{"formula": "reaction Ni(iPr-amd)2* → Ni(iPr-amd)* + iPr-amd* on Al/Ni-terminated NiAl(110) precovered with 0.6 iPr-amd per nm²", "case": "1.64 nm² cell, iPr-amd: N,N'-diisopropylacetamidinate", "xc": "r²SCAN+rVV10//rev-vdW-DF2", "remark": "the same calculation in rev-vdW-DF2 missed its lab check on clean surfaces' barriers; the barrier may be far too high, as the top wasn't joined to the reactant; any barrier to entering the layer is left out; no saddle, as the path falls straight to the products; the top lies below the separated reactants or products", "energy of the proposed path's top relative to the gas-phase reactant [eV]": -1.20}
{"formula": "the reaction HCl* → Cl* + H* on Sc/Si-terminated ScSi(010) (axes c < a < b)", "xc": "RPBE//rev-vdW-DF2", "remark": "probably too high; no saddle, as the path falls straight to the products; a reactant or product has no intact minimum", "energy of the proposed path's top relative to the gas-phase reactant [eV]": -0.21}
{"formula": "reaction Al(CH3CH(CH2)CH3)3* → Al(CH3CH(CH2)CH3)2* + CH3CH(CH2)CH3* on Al-terminated θ-CuAl2(001) precovered with 1.6 CH3CH(CH2)CH3 per nm²", "case": "supercell area of 1.83 nm²", "xc": "RPBE//rev-vdW-DF2", "remark": "counts from the reactant's rearranged layer; the top may be too high, as its layer is in a higher form than the reactant's; no saddle, as the path falls straight to the products", "energy of the proposed path's top relative to the gas-phase reactant [eV]": 0.99}
{"formula": "Zn(C2H5)2* → Zn(C2H5)* + C2H5* on Ru(0001)", "xc": "optB88-vdW//rev-vdW-DF2", "remark": "the same calculation in rev-vdW-DF2 missed its lab check; it probably has a faster way to split; no saddle was found on the path; a reactant or product has no intact minimum", "energy of the proposed path's top relative to the gas-phase reactant [eV]": -1.26}
{"formula": "dissociation of adsorbed AlHI2 into adsorbed AlI2 and H on Mo(110)", "xc": "rev-vdW-DF2", "remark": "this method missed its lab check; no saddle, as the path falls straight to the products; a reactant or product has no intact minimum; further bonds break past the saddle", "energy of the proposed path's top relative to the gas-phase reactant [eV]": -4.09}
{"formula": "elementary step AlH(CH3)F* → Al(CH3)F* + H* at the Al/Ir-terminated (110) surface of IrAl", "xc": "rev-vdW-DF2", "remark": "this method missed its lab check; no saddle was found on the path", "energy of the proposed path's top relative to the gas-phase reactant [eV]": -2.94}
{"formula": "TaI5(ads) → TaI4(ads) + I(ads) on ε-TaN(10-11) (N termination)", "xc": "r²SCAN+rVV10//rev-vdW-DF2", "remark": "the same calculation in rev-vdW-DF2 missed its lab check; it probably has a faster way to split; no saddle, as the path falls straight to the products; a reactant or product has no intact minimum; further bonds break past the saddle", "energy of the proposed path's top relative to the gas-phase reactant [eV]": -5.64}
{"formula": "acac ligand transfer from adsorbed Ni(acac)2 to the Ni(111) surface leaving adsorbed Ni(acac)", "case": "acac: acetylacetonate", "xc": "RPBE//rev-vdW-DF2", "remark": "close to its periodic image, so may depend on the cell's size; no saddle, and the path may rise further", "energy of the proposed path's top relative to the gas-phase reactant [eV]": 1.78}
{"formula": "dissociation of adsorbed SiH2F2 into adsorbed SiHF2 and H on Rh(211)", "xc": "rev-vdW-DF2", "remark": "this method missed its lab check; it probably has a faster way to split; no saddle, as the path falls straight to the products; a reactant or product has no intact minimum; further bonds break past the saddle", "energy of the proposed path's top relative to the gas-phase reactant [eV]": -2.44}
{"formula": "reaction Br2* → 2 Br* on Si-terminated hexagonal MoSi2(10-11)", "xc": "RPBE//rev-vdW-DF2", "remark": "no saddle, as the path falls straight to the products; a reactant or product has no intact minimum", "energy of the proposed path's top relative to the gas-phase reactant [eV]": -0.60}
{"formula": "the reaction I2* → 2 I* on Al/Rh-terminated RhAl(110)", "xc": "optB88-vdW//rev-vdW-DF2", "remark": "the same calculation in rev-vdW-DF2 missed its lab check; no saddle, as the path falls straight to the products; a reactant or product has no intact minimum", "energy of the proposed path's top relative to the gas-phase reactant [eV]": -2.99}
{"formula": "the reaction SiH3N(C(CH3)(NCH3))(CH3)* → SiH2N(C(CH3)(NCH3))(CH3)* + H* on Ir(111)", "xc": "r²SCAN+rVV10//rev-vdW-DF2", "remark": "the same calculation in rev-vdW-DF2 missed its lab check; it probably has a faster way to split; no saddle, as the path falls straight to the products; a reactant or product has no intact minimum; further bonds break past the saddle", "energy of the proposed path's top relative to the gas-phase reactant [eV]": -4.28}